With DFT-HSE06, we obtain for C on Hf's site near the interface of amorphous HfO2 on amorphous InGaZn4O7 (1.2 Å into the amorphous HfO2 from interface 1, at a site bonded to 5 O) (remark: one site in one model; shallow levels aren't counted; includes a wider rearrangement of the stack) a stable charge state at the a-InGaZn4O7 VBM of 2 e and a thermodynamically stable charge state for E_F at the a-InGaZn4O7 CBM of 0.00 e.
With rev-vdW-DF2, we obtain for CH3CHCH3* → CH3CCH3* + H* on the Ni/Si-terminated NiSi(010) surface (lattice parameters b < a < c) (remark: not checked against measurements) a Δ_rE for separately adsorbed species of -0.02 eV.
Calculations on the reaction Hf(N(CH3)2)3(NH)* + H* → Hf(N(CH3)2)2(NH)* + HN(CH3)2* on Hf/N-terminated HfN(100) with rev-vdW-DF2 (remark: this method missed its lab check; a much lower path may exist) yield an E_a relative to separately adsorbed reactants of 2.12 eV.
With HSE06 at r2SCAN's lattice, we obtain for N on O's site next to N on O's site in alpha-quartz GeO2 [P3121] (charge +1, C1 symmetry) a length of the defect's N-N bond of 1.357 Å.
Calculations on the P-O pair (P_{Si}–O_{i}) in β-N4Si3 (net spin 1 μB at charge -2 and 0 μB at charge -3, in a metastable form at charge -3) with HISS (remark: one charge is never the lowest (negative U); one vibration describes it poorly; such barriers missed their lab check, and real ones can be far lower) yield a classical electron-capture energy barrier from the crossing of the configuration-coordinate curves, initial charge -2 of 0.91 eV, a ΔE_b for e⁻ capture (Marcus), initial charge state -2 of 0.10 eV and a Marcus barrier height for hole trapping at the defect with charge -3 of 1.18 eV.
Calculations on one Kr atom in amorphous Y2Si2O7 (at one cell's lowest site, centred 2.5 Å from the nearest atom of the undisturbed glass, closest contact Kr to O 2.76 Å) with r2SCAN on r2SCAN+rVV10 geometries (remark: not checked against measurements; a learned potential made the glass) yield a ΔE_sol (free gas → dissolved state, negative if exothermic) of 1.10 eV.
Calculations on a surface As atom (bonded to H, 2 Ga and In; 0.6 Å below the adsorbate-free surface's top heavy atom) beside reacted HCl (split into Cl (on In) and H (on As)) on bare In0.5Ga0.5As(110) (coverage 0.69 per nm²) with PBEsol ΔSCF on r2SCAN+rVV10 geometries (remark: its lab check passed, but had no case like this; the alloy is an ordered stand-in; its calibration, in a metal, may not carry over; other products may be lower) yield an As 3d5/2 core ionization energy (relative to the vacuum level of the surface with no adsorbate, calibrated using one experimental peak) of 46.21 eV.
Calculations on Al on In's site next to Ga on In's site in bixbyite In2O3 [Ia-3] (charge +1, spin 1/2, on the In site with 6 O at a mean 2.18 Å and the In site with 6 O at a mean 2.19 Å, about C1 symmetry) with r2SCAN on HSE06 geometries yield a sum of Al atomic spin populations of -0.01 electrons, a sum of Ga atomic spin populations of -0.01 electrons, a sum of In atomic spin populations of -0.02 electrons and a sum of O atomic spin populations of 1.03 electrons.
With DFT-r2SCAN, we obtain for the Ti-vacancy pair (Ti_{Hf}–V_{O}) in HfO4Si [I41/amd] (charge +2) a Bader charge on a single O atom at 3.9 Å from the defect centre of -1.45 e and a Bader charge on a single O atom at 5.2 Å from the defect centre of -1.61 e.
With DFT-r2SCAN, we obtain for an O atom (bonded to 1 In, 1 Ga and 1 Zn; 3.98 Å from the defect) at an O vacancy holding one H (charge -1; as H on metal; the missing O was bonded to 1 In, 1 Ga and 2 Zn; nearest metals In at 1.7 Å, Zn at 2.1 Å, Zn at 2.2 Å, Ga at 2.6 Å and Ga at 3.5 Å) in amorphous In-Ga-Zn oxide (In:Ga:Zn = 1:1:2) (remark: such values missed their lab check; a learned potential made the glass; metals trap two of the electrons, and in HSE06 such forms are almost never as stable as charge +1) a ¹⁷O quadrupole coupling constant (C_Q) of 5.75 MHz and a η (EFG) of 0.28.
Calculations on an O atom (neighbours Zn at 1.98 Å (which has 4 O), Zn at 2.00 Å (4 O), Zn at 2.11 Å (2 O), In at 2.11 Å (5 O); H at 2.30 Å; 2.3 Å from the defect) at an O vacancy with one H 2.3 Å away (charge -1; as H on metal; the missing O was bonded to 1 In and 4 Zn; the metals nearest to the vacant site are Zn at 1.5 Å, Zn at 1.7 Å, Zn at 2.0 Å, Zn at 2.4 Å and In at 2.4 Å) in In-Zn-O in the amorphous phase (In:Zn at. ratio 1:5) with HSE06 ΔSCF on r2SCAN geometries (remark: not checked against measurements; a learned potential made the glass; it may ionize in a larger cell; metals trap two of the electrons, and in HSE06 such forms are almost never as stable as charge +1; without the cell's charged background, about 0.2 eV higher per unit of positive charge) yield an O 1s chemical shift in binding energy, referenced to the average of all O sites in the defect-free film of 0.22 eV.
With r2SCAN ΔSCF on r2SCAN+rVV10 geometries, we obtain for an N atom (bonded to 2 C and Mo, and to Mo of the surface; one of 2 alike) of intact adsorbed Mo(NtBu)2(NMe2)2 on bare Mo(110) slab (coverage 0.65 per nm²) (remark: its lab check passed, but had no case like this; at best metastable, as a reacted form is lower) a N 1s core-level binding energy relative to E_F (calibrated against one experimental peak) of 398.54 eV.
Calculations on the recoil ejection of AlF from the surface of initially clean Al(111) surface with F at a coverage of 21.8 × 10¹⁴ cm⁻² (kick along the outward normal to the group AlF as a whole with ligands that it shared with its neighbours, which has 3 Al-Al, 5 Al-F and 1 F-Al bonds to the surface and whose Al lies 1.01 Å below the highest atom, 0.83 nm² cell at 0 K, one trajectory after a recoil of 12.74 eV, the departing fragment being the kicked atoms with any ligands that hung on them, less any that have broken away) with r2SCAN molecular dynamics yield a restoring force acting on the outgoing fragment, t = 85.7 fs of 2.05 eV/Å, a restoring force acting on the outgoing fragment, t = 111.96 fs of -0.22 eV/Å, a restoring force acting on the outgoing fragment, t = 137.9 fs of 1.46 eV/Å, a restoring force acting on the outgoing fragment, t = 163.4 fs of -5.08 eV/Å and a restoring force acting on the outgoing fragment, t = 187.22 fs of 4.33 eV/Å.
Calculations on the aqueous cleavage of the Si-Si bond of SiH2(SiH3)-SiH3 (a cluster model of silicon) by F⁻ (6 further explicit waters, etchant at 1 mol/L, associative path) with LC-ωPBE-D3(BJ)/SMD//B3LYP-D4 (remark: this method missed its lab check) yield a relative Gibbs energy of the pre-reactive complex (25 °C, separated reactants as zero) of 28.2 kJ mol⁻¹, a ΔG_TS1 relative to the sum of the isolated reactants (Si–F bond making, T = 25 °C) of 63.9 kJ mol⁻¹, a relative Gibbs energy of intermediate 1 (adduct, 25 °C, separated reactants = 0) of 55.4 kJ mol⁻¹, a relative Gibbs energy ΔG of INT2 (bond cleaved, incoming group bound to the central atom, 25 °C, separated reactants as zero) of 111.0 kJ mol⁻¹, a free-energy change for forming the third intermediate (cleaved bond, new group at the reaction centre) from the separated reactants at 25 °C of 106.5 kJ mol⁻¹ and a relative Gibbs energy of TS4 (2 H transfers, 25 °C, separated reactants taken as zero) of 115.5 kJ mol⁻¹.
With RPBE//rev-vdW-DF2, we obtain for the formation of Al(CH3)2* and CH3* from Al(CH3)3* on the Al/Rh-terminated (110) facet of RhAl already carrying 15.8 Rh adatoms per nm² (1.01 nm² cell) (remark: this method puts whole depositions too far uphill; a bond is so stretched that an adsorbate may be little more than its pieces; an adsorbed state may be short-lived; it may split as it lands) a Δ_rE for separately adsorbed species of 0.03 eV.
Calculations on the Sn-C pair (Sn_{C}–C_{i}) in cubic diamond (C) (charge +1, Cs symmetry) with DFT-r2SCAN (remark: the defect has a further local mode, which wasn't calculated) yield an average C–C bond length over 2 bonds to the defect C of 1.326 Å and a total magnetic moment (spin contribution) of 1 μ_B.
Calculations on Fe on Ru's site in Ru2Al3 [I4/mmm] (rich limits set by the pure elements or spontaneous vacancies, ignoring other compounds) with PBEsol on r2SCAN geometries (remark: not checked against measurements) yield a solution energy of Fe under Ru-rich conditions, relative to bulk Fe of 1.20 eV and a solution energy of Fe under Al-rich conditions, relative to bulk Fe of -0.47 eV.
With DFT-r2SCAN, we obtain for an O atom (bonded to 1 In, 1 Ga and 2 Zn; 2.74 Å from the defect) at an O vacancy holding one H (charge -1; as H on metal; the missing O was bonded to 1 Ga and 3 Zn; nearest metals Zn at 1.7 Å, Ga at 2.1 Å, Zn at 2.5 Å, Zn at 2.8 Å and In at 2.8 Å) in amorphous In-Ga-Zn oxide (In:Ga:Zn = 2:1:2) (remark: not checked against measurements; a learned potential made the glass; it may ionize in a larger cell; metals trap two of the electrons, and in HSE06 such forms are almost never as stable as charge +1; without the cell's charged background, about 0.2 eV higher per unit of positive charge; with the core hole its sign may differ) an initial-state ΔBE(O 1s) vs. the O mean in the defect-free film of -0.09 eV and an initial-state O 1s core-level shift (CLS) from the same atom's binding energy in the pristine structure of 0.07 eV.
Calculations on an In atom (bonded to 6 O at 2.09 to 2.37 Å) (the lower in coupling of 2 such) in a-InGaZnO (In:Ga:Zn = 3:1:1) (defect-free, quenched sample 6) with HSE06 on r2SCAN geometries (remark: such values missed their lab check, which had only other elements; a learned potential made the glass) yield a C_Q(¹¹⁵In) of 202 MHz.
With HSE06-D3(BJ)//r2SCAN+rVV10, we obtain for the reaction SiH2* → SiH* + H* (decomposition of an adsorbed fragment; the group's H moves to a surface Ge atom that is two bonds from its site) bridging the two atoms of one dimer (Ge and Sn) on otherwise clean Ge(001)-2×1 (2.56 nm² cell) (remark: r2SCAN+rVV10 missed its lab check on barriers; the surface rearranged as it relaxed) a reaction barrier, largest energy increase from a minimum to a saddle of 1.30 eV.
With ωB97M-V//r2SCAN+rVV10, we obtain for a neutral Bi atom on As's site in (2×2) reconstruction of clean GaAs(111)B (1.66 nm² cell) (remark: r2SCAN+rVV10 missed its lab check) a segregation energy from layer 5 to the adatom position, negative if favorable of -1.12 eV, an E_seg (atomic layer 5 → adatom-bearing site in layer 1, negative = favorable) of -0.26 eV, a segregation energy from the fifth atomic layer to a threefold site in the top atomic layer (negative if favorable) of -0.63 eV and a third-atomic-layer segregation energy referenced to the fifth atomic layer (negative if exothermic) of -0.05 eV.
Calculations on a neutral S atom on C's site in H-covered diamond(110) (1.07 nm² cell) with r2SCAN+rVV10 (remark: a carrier lies partly on the slab's underside; the reference's carrier lies at the surface, so it depends on that one's depth) yield a Bader charge of S in the top atomic layer of 0.41 e.
Calculations on diffusion of the Si vacancy along the coincidence interface of Si-terminated NiSi2(111) with O-terminated α-quartz SiO2(0001) (matched at 7:4 surface cells, rotated by 19.1°, SiO2 strained by 2.4% and 2.4%) with DFT-r2SCAN (remark: this method missed its lab check; an idealized interface) yield a diffusion barrier along [-101] of 1.47 eV, a diffusion barrier along [1-21] of 1.47 eV, a migration barrier along the easiest direction, referenced to bulk of 0.09 eV and a migration barrier in the easiest direction minus the bulk's, plus the segregation energy of 0.60 eV.
With DFT-r2SCAN, we obtain for an H atom (neighbours Zn at 1.64 Å (which has 3 O), Ga at 1.69 Å (4 O); nearest O at 2.31 and 2.52 Å) at an O vacancy holding one H (charge +1; as H on metal; the missing O was bonded to 2 Ga and 1 Zn; nearest metals Ga at 1.6 Å, Zn at 1.9 Å, Ga at 2.1 Å, Zn at 3.4 Å and Zn at 3.7 Å) in Ga-Zn-O in the amorphous phase (Ga:Zn at. ratio 2:1) (remark: such values missed their lab check, which had only other elements; a learned potential made the glass) a nuclear quadrupole coupling constant C_Q of ²H of 0.065 MHz and a η (EFG) of 0.55.